Calculated properties

hydroxylated anatase TiO2(001) at a terminal OH coverage of 4.7 nm⁻², Ti atom (in C11H19O2Ti; bonded to 2 O and 5 C, and to O of the surface) of the adsorbed product of the step O-Ti(C5Me5)(OMe)2* + H2O → O-Ti(C5Me5)(OH)(OMe)* + MeOH (earlier: Ti(C5Me5)(OMe)3 binds at O-H and loses OMe as MeOH), at a coverage of 0.78/nm² | r2SCAN ΔSCF on r2SCAN+rVV10 geometries (remark: its lab check passed, but had no case like this; the real surface's full reconstruction is left out; the product may have lower forms; less sure for a transition metal in a compound) | Ti 2p3/2 BE shift from the substrate signal -1.06 eV | Ti 2p3/2 initial-state shift vs. the substrate line -1.06 eV | final-state term of ΔE_B(Ti 2p3/2) relative to the substrate peak 0.00 eV